HSE06 predicts that the O(N)–Mg(B) center in hexagonal boron nitride (at the measured lattice, charge +1, spin 1/2, about Cs symmetry, nucleus: B with 3 N at 1.43 to 1.47 Å, 1.43 Å from the atom with the most spin, mean of 2 alike) (remark: in a test radical the isotropic part was over 25% off the all-electron value) has an isotropic ¹¹B hyperfine coupling a of -2.35 MHz and an axial ¹¹B hyperfine coupling b (A∥ = a + 2b) of 4.47 MHz.